Simulation summary

Q: What does r²SCAN give for Pb4Sn4S4Te3Se (space group Cm, monoclinic) (remark: doubtful)?
A: The mh* (harmonic average over directions) is 0.145 m_0.

Task: estimate the LDA result for a 2D form of Sn3S4Se2 (space group R3, rhombohedral) (1L nanosheet).
Answer: mh* (harmonic average over directions) 0.493 m_0

Q: What does r²SCAN give for Rb2CdZn2O4 (space group C2/m, monoclinic) (remark: doubtful)?
A: The mh* (harmonic average over directions) is 1.692 m_0.

Q: What does LDA give for Cu2HgSiSSe3 (space group Cm, monoclinic) (remark: doubtful: the gap is so narrow that the bands may be inverted)?
A: The mh* (harmonic average over directions) is 0.159 m_0.

Task: estimate the rSCAN result for C2N2H5Cl (space group Cmc2_1, orthorhombic) (remark: doubtful).
Answer: mh* (harmonic average over directions) 6.822 m_0

Task: estimate the r2SCAN+D3(BJ)-ATM result for zinc-blende CdSe.
Answer: mh* (harmonic average over directions) 0.233 m_0
Measurements on CdSe (P63mc) find a hole mass of 0.6 m_e (density-of-states).

Task: estimate the mBEEF result for ordered In0.5Al0.5S (space group Ima2, orthorhombic).
Answer: mh* (harmonic average over directions) 0.648 m_0

Task: estimate the TPSS result for ordered BaAs2.5P0.5 (space group Cm, monoclinic).
Answer: mh* (harmonic average over directions) 0.471 m_0

Q: What does LDA give for SbAsSe4 (space group Cm, monoclinic)?
A: The mh* (harmonic average over directions) is 0.224 m_0.

Q: What does HSE12 give for Hg2Ge2P3As (space group C2)?
A: The mh* (harmonic average over directions) is 0.113 m_0.

Task: estimate the mBJ result for Cs2Mg2Zn6As5P (space group Fmm2, orthorhombic).
Answer: mh* (harmonic average over directions) 0.401 m_0

Q: What does PBEsol give for HgIn2PbCl4 (space group C2/m, monoclinic) (remark: doubtful: it relaxed to a cell whose proportions differ from the given one's by over 8%)?
A: The mh* (harmonic average over directions) is 0.528 m_0, the Hill-averaged shear modulus GH is 8.16 GPa, the Young's modulus E in the Hill approximation is 21.63 GPa, the VRH Poisson's ratio is 0.325 and the longitudinal wave velocity of the polycrystalline aggregate is 2.347 km/s.